{"compound": "magnesium metavanadate", "space_group": "C2/m", "system": "arsenic incorporated on the oxygen sublattice (2-fold site), 1 in 36", "method": "LDA", "net spin moment of the cell [μB]": 1, "largest spin moment on one atom [μB]": 0.545}
{"compound": "Ag₂InGaSe₂Te₂", "space_group": "C2", "system": "bismuth incorporated on the selenium sublattice, 1 in 8", "method": "PBEsol", "net spin moment of the cell [μB]": 0.967, "largest spin moment on one atom [μB]": 0.187}
{"compound": "cubic CsVF₃", "system": "neutral fluorine vacancy, 40-atom cell", "method": "PBEsol", "net spin moment of the cell [μB]": 1, "largest spin moment on one atom [μB]": 2.547}
{"compound": "wurtzite GaAs", "space_group": "P63mc", "system": "Ca substituting for Ga, 1 in 18", "method": "HSE06", "remark": "doubtful", "net spin moment of the cell [μB]": 0.500, "largest spin moment on one atom [μB]": 0.053}